DFT results

Q: What does r2SCAN+rVV10 give for a CaCl$_{2}$(010)/Si(100) junction, fit 4?
A: The work of separation is 0.440 J/m², the shortest distance across is 2.14 Å and the interface dipole is -0.0156 eV.

Q: What does r2SCAN+rVV10 give for Pnnm RuSb2(010) on P63/mmc ScAl3C3(0001)?
A: The work of separation is 2.37 J/m², the shortest distance across is 2.24 Å and the interface dipole is 2.91 eV.

Task: estimate the r2SCAN+rVV10 result for a ZrB$_{12}$(100)/Na$_{2}$S$_{5}$(011) junction, fit 3 (remark: this method failed a lab check: work of separation).
Answer: work of separation 1.69 J/m²

Task: estimate the r2SCAN+rVV10 result for I4/mcm CoSn2(101) on R-3c LaAlO3(11-20), fit 3 (remark: this method failed a lab check: work of separation).
Answer: work of separation 0.754 J/m²